DFT results

Sc-Cu compound ScCu₃ in Pm-3m, (100) slab by r2SCAN → E_vac − EF 2.82 eV
Zr-Mn-Fe compound Zr₂MnFe₃ in R-3m, (02-21) slab by r2SCAN → E_vac − EF 3.79 eV
ZrPt in Cmcm, (110) surface by r2SCAN → E_vac − EF 4.34 eV
yttrium silver tin antimonide YAgSnSb in P4/nmm, (103) slab by r2SCAN → E_vac − EF 4.26 eV
L12 zirconium trialuminide (221) in Pm-3m by r2SCAN+rVV10 → E_vac − EF 4.22 eV; vs measured: ZrAl3 (phase not stated): work function = 3.31 eV (1400 K, approximate)
L10-ordered AuFe (111) by r2SCAN → E_vac − EF 4.49 eV
La3Pd4Sb4 in Immm, (001) surface by r2SCAN → E_vac − EF 2.99 eV
LaScCu4 in P6/mmm, (0001) surface by r2SCAN → E_vac − EF 2.29 eV